With TASK, we obtain for the magnesium niobium oxide Mg3Nb2O8 (C2/m, monoclinic) (uniaxially strained by -3% along [100]) a strong-absorption onset (α = 10 μm⁻¹) of 5.695 eV, an optical reflectance for 589 nm light of 9.544 %, an optical constant n at 589 nm of 1.894, an extinction coefficient k at 589 nm of 0.000, an optical constant n at 193 nm of 2.714 and an extinction coefficient k at 193 nm of 0.961.

Calculations on the potassium indium selenide KInSe2 (R-3m, rhombohedral) (with the lattice vectors of AgInSe2) with HSE06 yield a bulk elastic modulus of 90 GPa.